At the rev-vdW-DF2 level, the CH$_3$N(CH)CHCHNCH$_3$* fragmentation step giving CH$_3$NCHCH* + CH$_3$NCH* on a CoSi(100) slab with an Co/Si mixed termination shows a nitrogen-carbon distance in the activated complex (bond being broken) of 2.10 Å, a modulus of the imaginary harmonic frequency of the transition structure on a rigid slab of 362 cm^-1, a net QTAIM charge on the adsorbate in the transition state of -1.24 e and a zero-point vibrational energy correction to the forward reaction barrier of -0.09 eV. According to rev-vdW-DF2, the reaction NCHCHN* → CHCHN* + N* on Al/Ni-terminated NiAl(110) has a nitrogen-carbon distance in the activated complex (bond being broken) of 2.13 Å, a modulus of the imaginary harmonic frequency of the transition structure on a rigid slab of 356 cm^-1, a net QTAIM charge on the adsorbate in the transition state of -3.21 e and a zero-point vibrational energy correction to the forward reaction barrier of -0.08 eV.